{"compound": "Sr3LaNb3O12", "space_group": "R3, No. 146", "method": "r2SCAN+rVV10", "incompressibility [GPa]": 133}
{"compound": "Ac3Zn8", "space_group": "Immm, No. 71", "method": "r²SCAN", "incompressibility [GPa]": 58}